Calculated properties

Task: estimate the PET-OMat-S (machine-learned potential) result for FePt$_3$Ni$_2$ (space group Pmmm).
Answer: average volume per atom 14 Å^3/atom

Q: What does DFT (PBE) give for Gd$_2$CuO$_4$ (gadolinium cuprate) (space group I4/mmm) (-0.5% uniaxial strain along [001]) (remark: doubtful)?
A: The DOS within ~0.2 eV of E$_F$ is 0.109 states/eV per atom and the spin polarization near E$_F$ is 5.40 %.

Q: What does r2SCAN meta-GGA give for NiCoSi$_4$ (space group R$\bar{3}$m) (at 1.5 GPa)?
A: The average volume per atom is 13 Å^3/atom.

Task: estimate the DFT (PBEsol) result for HfRuTiN$_3$ (space group Imm2) (on the lattice of HfZrTiN3).
Answer: average nearest-neighbor distance ⟨d$_{NN}$⟩ 2.129 Å and mean bond length between the Ru site and its 6 nearest neighbours 2.263 Å

Task: estimate the DFT (PBEsol) result for SrCaTa$_2$O$_6$ (space group I$\bar{4}$2m).
Answer: theoretical density 7.703 g cm⁻³, average nearest-neighbor distance ⟨d$_{NN}$⟩ 2.127 Å, lattice parameter a 5.595 Å, lattice parameter c 8.065 Å and mean bond length between the Ta site and its 6 nearest neighbours 2.016 Å

Q: What does DFT (PBEsol) give for NaN3 (space group C2/m)?
A: The average volume per atom is 14 Å^3/atom.

Q: What does DFT (PBEsol) give for GeSb$_2$Te$_4$ (GST124) (space group R$\bar{3}$m) (-2.25% uniaxial strain along [1-100])?
A: The lattice parameter c is 39.11 Å, the theoretical density is 6.835 g cm⁻³, the average nearest-neighbor distance ⟨d$_{NN}$⟩ is 2.957 Å, the minimum first-shell coordination distance d$_{min}$ of Te is 2.919 Å, the first-shell Te bond distance (max.) is 3.244 Å and the average Poisson strain is 0.814 %.
Experiment gives unstrained GeSb2Te4 (stable, layered, R-3m) a = 4.24, c = 41.125 Å and a density of 6.467 g/cm³ (calculated from lattice parameters).

Task: estimate the DFT (PBEsol) result for FeNiO$_2$ (space group C2/m).
Answer: net spin moment 0.0 Bohr magnetons per atom